HSE06+D3(BJ) predicts that C14H12O8S4 in P-1 (at 3 GPa) has a calculated direct band gap of 1.538 eV.
GW (G0W0 from PBE) gives C8H8N2O2 in C2/c (at 3 GPa) a calculated direct band gap of 3.989 eV.